Ti₃SiO (Cmcm) by r²SCAN+rVV10 -> bulk modulus 186 GPa
ordered In₀.₀₆₂₅Ga₀.₇₅Al₀.₁₈₇₅N (I4̄3m) by r2SCAN -> bulk modulus 194 GPa
HfFeAl5 (P4/mmm) by r2SCAN -> bulk modulus 111 GPa
Sc₅Se₃ (Pnma) by r²SCAN+rVV10 -> bulk modulus 83 GPa